Simulation summary

Within r2SCAN, fluorine substituting for oxygen in amorphous InGaZnO<sub>4</sub> with a low density of 5.53 g/cm³ (average over sites, Fermi energy at the conduction band bottom, with respect to ½F<sub>2</sub> and ½O<sub>2</sub>) (remark: a learned potential made the glass; not checked against measurements; some of its traps are shallow in r2SCAN, and may ionise in a larger cell) is found to have an energy required to form the defect in charge state -1 of 0.33 eV.
Within LAK on r2SCAN geometries, an O atom (bonded to 1 In and 2 Zn; 3.61 Å from the defect) at interstitial H (charge +1; as a hydroxyl; nearest metals Ga at 2.4 Å, Zn at 2.5 Å, In at 2.5 Å, Zn at 2.7 Å and In at 2.7 Å) in non-crystalline In–Ga–Zn oxide with [In]:[Ga]:[Zn] = 4:2:3 (remark: such values missed their lab check; a learned potential made the glass) is found to have a ¹⁷O quadrupole coupling C_Q (eQV_zz/h) of 3.92 MHz.
Within r2SCAN, an excess Ru atom in non-crystalline Ni<sub>50</sub>Zr<sub>50</sub> (inserted into the largest voids, then relaxed, average over sites) (remark: a learned potential made the glass) is found to have an atoms-in-molecules (AIM) charge on Ru in its relaxed site of -1.38 e, a Bader volume of Ru at rest of 21.2 Å^3, a local moment on the Ru atom at its resting site of 0.0 μB and a minimum interatomic distance to Ru at its resting site of 2.52 Å.
the gas-phase addition WO2Cl2 + NH3 → W(NH2O)(OH)Cl2 was studied in CCSD(T)//ωB97X-D3(BJ) (remark: not checked against measurements; strong spin-orbit coupling is left out), where its enthalpy of reaction at 298 K equals 311.1 kJ/mol.
Within harmonic transition-state theory on optB88-vdW//rev-vdW-DF2, the reaction Mo(CH2CHCH2)Cp(CO)2* + O* → Mo(CH2CHCH2)Cp(CO)* + CO2* on Mo(321) (remark: the same calculation in rev-vdW-DF2 missed its lab check on barriers; the barrier may be far too high, as the path may not begin at the reactant's lowest pose; only an estimate, as no saddle converged) is found to have a log10(k<sub>f</sub>/s⁻¹) at 200 °C, per site at unit coverages of -23.9, a log10(k<sub>f</sub>/s⁻¹) at 300 °C, per site at unit coverages of -17.3, a log10(k<sub>f</sub>/s⁻¹) at 400 °C, per site at unit coverages of -12.6 and a 300 °C reverse rate constant per site at unit coverages, log10(k/s⁻¹) of -14.0.
the gas-phase oxidative addition Ru(PhEt) + CH3CH2I → Ru(C2H5)(PhEt)I (PhEt: ethylbenzene) was studied in ωB97M-V on a saddle from the learned potential OrbMol-v2 (remark: not checked against measurements; DFT didn't confirm this saddle; backside and radical paths weren't searched), where its electronic energy of the singlet transition state relative to the separated reactants equals -28.7 kJ/mol and its transition-state electronic energy relative to the separated reactants (triplet path) equals -33.0 kJ/mol.
An In atom (bonded to 6 O; to 5 O without the defect; 2.55 Å from the defect) at interstitial H (charge -1; as a hydroxyl; nearest metals Zn at 2.2 Å, Zn at 2.4 Å, In at 2.6 Å, In at 2.6 Å and In at 2.7 Å) in amorphous In-Zn oxide (In:Zn = 1:1) was studied in LAK on r2SCAN geometries (remark: such values missed their lab check, which had only other elements; a learned potential made the glass; metals trap two of the electrons, and in HSE06 such forms are almost never as stable as charge +1; includes a lasting rearrangement of the glass; the sign means little, as η is near 1), where its ¹¹⁵In nuclear quadrupole coupling constant (C_Q) equals 126 MHz.
the P21/c phase of Hf<sub>0.5</sub>Zr<sub>0.5</sub>O<sub>2</sub> (on a (001) polar-phase template at +1% epitaxial strain, in its own energetically favored orientation, one Hf<sub>16</sub>Zr<sub>16</sub>O<sub>64</sub> quasirandom configuration) was studied in r2SCAN+rVV10, where its lattice angle β equals 99.0 degrees, its volume per cation equals 34.79 Å^3 and its average biaxial film stress σ<sub>f</sub> (compressive negative) equals 3.6 GPa.